Computed values

formula & space group & functional & result \\
\hline
epsilon-cobalt metal & P4_132 & Meep, on r2SCAN & wire-grid extinction ratio at 193 nm 11.3 dB; wire-grid transmittance at 193 nm 23 % \\
bismuth nickel oxide & P2_1/c & r2SCAN, with independent particles & film's extinction coefficient k at 365 nm 0.63; film's refractive index n at 365 nm 2.38 \\